At the r²SCAN+U level, Cr3YBa2O7 in Pmmm shows a conduction-band density-of-states effective mass of 3.9 mₑ, an effective DOS Nc (T = 300 K) of 1.9e+20 cm^-3, an energy of the next same-spin conduction band above the lowest conduction band of 0.23 eV, an effective hole mass of 1.1 mₑ, a valence-band density-of-states effective mass of 1.4 mₑ and a NV (300 K) of 4.3e+19 cm^-3. At the r²SCAN level, AlCaB14 in Imma shows a V/N of 8.0 A^3/atom. At the HSE level, Au3Tm3Sb4 in I-43d (remark: 4f levels left out) shows a computed lowest direct bandgap of 1.17 eV, a computed band gap with SOC of 0.88 eV and a computed minimum direct band gap with spin-orbit coupling of 1.05 eV. At the r²SCAN level, AcYO2Se in P4mm shows a mean Y Bader volume of 14.8 Å³, a mean Ac Bader volume of 23.2 Å³, a mean O Bader volume of 16.6 Å³ and a mean Se Bader volume of 41.2 Å³. According to r²SCAN, Ir5MgSc2B2 in P4/mbm has a density of states at the Fermi level of 0.31 per eV per atom. According to r²SCAN, ZnCu8Ca3 in R3m has an absorption cross section per unit volume of a small sphere in water from 400 to 700 nm of 27 μm²/μm³ and an absorption cross section per unit volume of a small sphere in water from 700 to 1350 nm of 4.3 μm²/μm³. At the r²SCAN+rVV10 level, Sn2PaTl2S6 in C2/m shows a density of states at the Fermi level of 0.47 per eV per atom. At the r²SCAN+U level, Fe4OF6 in C2/c shows a mean Fe Bader volume of 10.1 Å³, a mean O Bader volume of 13.9 Å³ and a mean F Bader volume of 12.1 Å³.